Calculated properties

With RPBE, we obtain for tetragonal tungstic oxide (P4/ncc, no. 130) (remark: doubtful: it includes the strain energy of another functional's geometry) an energy per atom referenced to the P-421m structure of 6.75 meV atom⁻¹.